With r²SCAN+rVV10, we obtain for trigonal ReSn3S2Se6 (P3m1) (remark: doubtful: the average over energy may be far from the value at the Fermi level itself, and can even change the other way) a density of states within about 0.4 eV of the Fermi level of 0.276 states/eV per atom. With DFT-PBEsol, we obtain for monoclinic InGaAl4N2As4 (C2/m) a density of states within about 0.4 eV of the Fermi level of 0.224 states/eV per atom. Calculations on hexagonal Laves phase Mn2Co3Ge (P63/mmc) with HSE12s yield a density of states within about 0.4 eV of the Fermi level of 0.333 states/eV per atom, a spin polarisation near the Fermi level of -31.46 % and a largest spin moment on one atom of 4.524 μB. Calculations on cubic TiTa2Mo (Fm-3m) with DFT-r2SCAN yield a density of states within about 0.4 eV of the Fermi level of 1.325 states/eV per atom. With vdW-DF, we obtain for trigonal Zr3NbGa2C2 (P-3m1) (P-3m1 site ordering, fraction of unlike pairs = 17%) a density of states within about 0.4 eV of the Fermi level of 0.382 states/eV per atom. With DFT-r2SCAN, we obtain for tetragonal Sc2CrNi9 (P4/mmm) (+0.5% uniaxial deformation along [001]) a density of states within about 0.4 eV of the Fermi level of 0.818 states/eV per atom, a spin polarisation near the Fermi level of 50.18 % and a largest spin moment on one atom of 2.177 μB. Calculations on tetragonal ScAg2O4 (I41/a) (using the ScCu2O4 cell parameters) with DFT (LDA) (remark: doubtful: a missing or small moment may come from starting with too little spin, or none) yield a density of states within about 0.4 eV of the Fermi level of 0.454 states/eV per atom. With DFT-PBEsol, we obtain for tetragonal TaMnIrRh (I-4m2) a density of states within about 0.4 eV of the Fermi level of 0.833 states/eV per atom, a shear modulus (Hill average) of 120.2 GPa, a Young's modulus (Hill average) of 309.4 GPa, a largest spin moment on one atom of 2.650 μB, a Poisson's ratio (Hill average) of 0.287 and a longitudinal speed of sound in a polycrystal of 5.086 km/s. Calculations on monoclinic Cu2Sn2Te3 (P21/c) with DFT-HSE06 yield a density of states within about 0.4 eV of the Fermi level of 0.149 states/eV per atom. Calculations on trigonal BaIrAlO6 (P-31m) with DFT-PBEsol yield a density of states within about 0.4 eV of the Fermi level of 0.789 states/eV per atom, a spin polarisation near the Fermi level of -0.16 %, a largest spin moment on one atom of 0.097 μB and an energy relative to the P312 order of 205.7 meV/atom. With DFT-PBEsol, we obtain for tetragonal MgCoO2 (P4/mmm) (remark: not the ground state) a density of states within about 0.4 eV of the Fermi level of 0.794 states/eV per atom, a spin polarisation near the Fermi level of -61.89 % and a largest spin moment on one atom of 2.061 μB. Calculations on hexagonal NbW3S4Se4 (P-6m2) (ε_biax = -1% in the (0001) plane) with GFN1-xTB (tight binding) yield a density of states within about 0.4 eV of the Fermi level of 0.474 states/eV per atom. With DFT-r2SCAN, we obtain for orthorhombic HfPt6Al (Amm2) a density of states within about 0.4 eV of the Fermi level of 0.448 states/eV per atom. Calculations on hexagonal ReTe2 (P-6m2) with rev-vdW-DF2+SOC yield a density of states within about 0.4 eV of the Fermi level of 0.697 states/eV per atom. With r²SCAN+SOC, we obtain for orthorhombic ZrRuSi (Pnma) (-1.2% uniaxial deformation along [001]) a density of states within about 0.4 eV of the Fermi level of 0.426 states/eV per atom. With revTPSS, we obtain for Sn6S5 (C2/m) (+1.6% uniaxial strain along [001]) a density of states within about 0.4 eV of the Fermi level of 0.283 states/eV per atom, an energy relative to the unstrained cell of 0.561 meV/atom and a uniaxial stress, positive in tension of 0.478 GPa. Calculations on tetragonal TaNbSe (P4mm) (P4mm site ordering, fraction of unlike pairs = 27%) with r²SCAN+D3(BJ)+SOC yield a density of states within about 0.4 eV of the Fermi level of 0.536 states/eV per atom. Calculations on Sr3Pd3Ga2Sn (Cm) with DFT-HSE06 yield a density of states within about 0.4 eV of the Fermi level of 0.334 states/eV per atom. Calculations on Mn2Co21B6 (Fm-3m) (+0.75% biaxial strain in the (001) plane) with DFT-r2SCAN yield a density of states within about 0.4 eV of the Fermi level of 0.968 states/eV per atom, a spin polarisation near the Fermi level of -55.84 % and a largest spin moment on one atom of 3.517 μB. Calculations on monoclinic HfTi2PdNi3P4 (Pm) with vdW-DF yield a density of states within about 0.4 eV of the Fermi level of 0.377 states/eV per atom. With MS1, we obtain for trigonal NbSn3Se8 (P3m1) (remark: doubtful: the average over energy may be far from the value at the Fermi level itself, and can even change the other way) a density of states within about 0.4 eV of the Fermi level of 0.210 states/eV per atom. Calculations on monoclinic NiPd7B4 (Cm) (-2.4% strain along [001], no Poisson relaxation) with SOGGA yield a density of states within about 0.4 eV of the Fermi level of 0.287 states/eV per atom. With AM05, we obtain for monoclinic Au6Si2O7 (C2/m) (using the Ag6Si2O7 cell parameters) a density of states within about 0.4 eV of the Fermi level of 0.173 states/eV per atom. Calculations on hexagonal U2Co3Si (P63/mmc) (ε_biax = +3.6% in the (0001) plane) with DFT (LDA) yield a density of states within about 0.4 eV of the Fermi level of 1.735 states/eV per atom, a spin polarisation near the Fermi level of 2.62 % and a largest spin moment on one atom of 0.119 μB.